Computed values

DFT (PBEsol) gives Ba2SnPbO6 (C2/m, no. 12) (remark: doubtful: the cell and its end members may not have kept one structure) a ΔH_mix relative to BaPbO3 (Imma) and BaSnO3 (Imma) of 6.916 meV per atom.

HSE06 hybrid DFT predicts that NaSr2SbO (P4/mmm, no. 123) has a volume of 24.7 Å3/atom.

r2SCAN meta-GGA predicts that InAlP2 (P-4m2) (+2% biaxial strain in the (001) plane) has a cell length a of 4.094 angstrom, a c of 5.566 angstrom, a ρ_calc of 3.626 g cm⁻³, an average nearest-neighbor distance of 2.441 angstrom, a shortest In nearest-neighbour distance of 2.551 angstrom and a distance from indium to the furthest atom in its first coordination sphere of 2.551 angstrom.

r2SCAN+SOC gives Ti2CrFe (Fm-3m, no. 225) (remark: doubtful) a calculated band gap E_g of 0.00 eV.

DFT (PBEsol) predicts that Na3LuBr6 (R3, no. 146) has a minimum optical phonon frequency ω_min at the Γ point (imaginary modes negative) of 45.62 cm-1, an average ε_∞ of 3.134, a mean long-wavelength refractive index of 1.770 and a birefringence Δn (n_e − n_o) of 0.008.

evGW0@r2SCAN predicts that GaAs (P4_2/mnm, no. 136) (+1.2% biaxial strain in the (001) plane) has a calculated band gap E_g of 1.23 eV. In the lab, unstrained GaAs (F-43m) shows a band gap of 1.4 eV (300 K).

DFT-LDA gives BaSrIr2Ge6 (Amm2, no. 38) an electronic density of states near the Fermi level (within about 0.2 eV) of 0.364 states/eV per atom.

r2SCAN+rVV10 gives SnSe (P6_3mc, no. 186) a cell length a of 4.043 angstrom, a c of 16.25 angstrom, a ρ_calc of 5.707 g cm⁻³ and an average nearest-neighbor distance of 2.731 angstrom. As measured, SnSe (orthorhombic distorted rock salt, Pnma) has a density of 6.18 g/cm³ (300 K).

EAM (force field) gives NiCo3 (Pmmm) (remark: without LO-TO splitting) a maximum zone-center phonon frequency (no LO-TO splitting) of 317 cm-1.

HSE06 hybrid DFT predicts that W2SeS2Te (Cm, no. 8) (+1% uniaxial strain along [001], other dimensions held) has a calculated band gap E_g of 0.82 eV.

PET-OMAD-S (machine-learned potential) predicts that LaAuGa2 (R-3m, no. 166) has a minimum optical phonon frequency ω_min at the Γ point (imaginary modes negative) of 24.29 cm-1.

HSE06 hybrid DFT gives MgZr3Ir2NiAl2 (Amm2, no. 38) (remark: doubtful: it relaxed to a cell whose proportions differ from the given one's by over 8%) a volume of 17.1 Å3/atom.

PET-OMat-S (machine-learned potential) gives LaRuSn (P4/nmm, no. 129) a C44 of 11.79 GPa and a Poisson's ratio ν_H in the Hill approximation of 0.320.

Stillinger-Weber (force field) gives Cd3HgS3Te (P3m1, no. 156) a volume of 26.9 Å3/atom.

r2SCAN meta-GGA predicts that Y2ScPt6Pd3 (C2/m, no. 12) (+0.75% biaxial strain in the (010) plane) (remark: without LO-TO splitting) has a maximum zone-center phonon frequency (no LO-TO splitting) of 211 cm-1.

HSE06 hybrid DFT gives BeHgCdSe3 (Imm2, no. 44) a calculated band gap E_g of 1.31 eV.